DFT results

Calculations on one impact of a neutral 6.8 eV Xe atom on bare Pt(111) slab (target at 0 K, bombarded at 30° to the normal, line of incidence 1.91 and 0.58 Å from two Pt atoms in the top surface plane) with r2SCAN molecular dynamics (remark: one trajectory, not a mean) yield a final kinetic energy E_k of the atoms left behind after a 372 fs simulation of 2.41 eV, an increase in potential energy at the end of the 372 fs run of 1.28 eV and a total energy absorbed by the damping that represents the bulk at the final time of 372 fs of 0.88 eV.